HSE06 predicts that the (11-20) rhombohedral La<sub>5</sub>As<sub>4</sub>Bi surface (space group #166) (thickness t = 8.7 Å) has a computed bandgap of 0.33 eV. GW (G₀W₀@PBE) predicts that monoclinic HgAgCuSiS<sub>4</sub> (space group #7) has a computed bandgap of 1.15 eV. LDA predicts that rock-salt lanthanum monoselenide (space group #225) has a computed bandgap of 0.00 eV. As measured, it has a band gap of 0 eV (NaCl type, a metal, no gap). LDA gives the (11-20) hexagonal TaLiO<sub>2</sub> surface (space group #194) (thickness t = 5.8 Å) (remark: doubtful: the gap is so narrow that the bands may be crossed or inverted) a computed bandgap of 0.06 eV. LDA gives the (11-20) surface of LiSrP (space group P-6m2) (6.4 Å film) a computed bandgap of 0.20 eV. HSE06 predicts that the (111) cubic RhSr<sub>2</sub> surface (space group #225) (thickness t = 8.3 Å) has a computed bandgap of 0.00 eV. N12-SX gives the (11-20) trigonal NiPt<sub>2</sub>Ti<sub>3</sub>Ge<sub>3</sub> surface (space group #156) (thickness t = 8.2 Å) a computed bandgap of 0.33 eV. HSE06 gives the (010) monoclinic Ag<sub>2</sub>SrTe<sub>2</sub> surface (space group #15) (thickness t = 8.8 Å) a computed bandgap of 1.88 eV.